Simulation summary

Formula & Symmetry & System & Theory & Remark & Result \\
\hline
Ca3Ga2P4 & C2/c & electrons & r2SCAN+SOC & - & S (900 K, doping 1e+18 cm⁻³) -760 μV K⁻¹; S (900 K, doping 1e+19 cm⁻³) -568 μV K⁻¹; S (900 K, doping 1e+20 cm⁻³) -371 μV K⁻¹; S (900 K, doping 1e+21 cm⁻³) -182 μV K⁻¹ \\
rhombohedral Ag$_4$SnP$_{10}$ & R3m & electrons in the conduction band & HSE06+SOC & - & S (900 K, doping 1e+18 cm⁻³) -39 μV K⁻¹; S (900 K, doping 1e+19 cm⁻³) -73 μV K⁻¹; S (900 K, doping 1e+20 cm⁻³) -95 μV K⁻¹ \\
Nb3S5 & P1 & electrons & r2SCAN+SOC & The undoped crystal's own electrons and holes change the coefficient by 10 μV/K or more up to 10²⁰ per cm³ at 300 K, up to 10²¹ at 600 K and up to 10²¹ at 900 K, and the second set's often at heavier doping and lower temperature too. Those values, of which some even have their sign reversed, hang on the overlap, and on giving electrons and holes the same relaxation time. r2SCAN can close a real gap. HSE06 gives these bands no gap & S (900 K, doping 1e+18 cm⁻³) 50 μV K⁻¹; S (900 K, doping 1e+19 cm⁻³) 48 μV K⁻¹; S (900 K, doping 1e+20 cm⁻³) 35 μV K⁻¹; S (900 K, doping 1e+21 cm⁻³) -37 μV K⁻¹ \\
CrP2 & C2/m & electrons & HSE06+SOC & - & S (900 K, doping 1e+18 cm⁻³) 28 μV K⁻¹; S (900 K, doping 1e+19 cm⁻³) 28 μV K⁻¹; S (900 K, doping 1e+20 cm⁻³) 27 μV K⁻¹; S (900 K, doping 1e+21 cm⁻³) 7 μV K⁻¹ \\